Calculated properties

- Ir(111)-(2×2) with 0.25 ML of O in fcc sites, surface Ir atom (bonded to H and 9 Ir, and to Si of the adsorbate; 1.1 Å below the adsorbate-free surface's top heavy atom; one of 3 alike) beside reacted trisilylamine (split into H4NSi3 (on Ir and O) and 5 × H (on Ir)), coverage 0.98 per nm²: r2SCAN+rVV10 (remark: other products may be lower) d(Ir–H) 1.60 Å, lower end of the Ir–Ir bond-length range 2.70 Å, maximum Ir–Ir bond length 2.83 Å, bond length between surface Ir and adsorbate Si 2.35 Å